First-principles data

## Zn5SSe2Te2 (I-4m2), (100) facet, 6.1 Å film
HSE06 hybrid DFT results
electron affinity: 3.34 eV

## Sb2Te3 (antimony telluride) (P-3m1), freestanding sheet, 3 layers
SCAN+rVV10 results
electron affinity: 4.38 eV

## MgPb3S4 (R-3m), (10-10) surface, 5.8 Å film
r2SCAN meta-GGA results
electron affinity: 4.37 eV

## Li2PtH6 (Fm-3m), (111) surface, 3.8 Å film
TASK results
electron affinity: 1.59 eV

## B5N4P (I-4), (100) facet, 9.0 Å film
HSE06 hybrid DFT results
electron affinity: 3.25 eV

## Ca2PN3 (Cmce), (001) facet, 5.6 Å film
HSE06 hybrid DFT results
electron affinity: 1.51 eV

## InSbSe, freestanding sheet
r2SCAN meta-GGA results
remark: doubtful
electron affinity: 3.75 eV

## In2Sb2Se3Te3 (C2/m), freestanding sheet, 2 layers
r2SCAN+D4+SOC results
electron affinity: 4.74 eV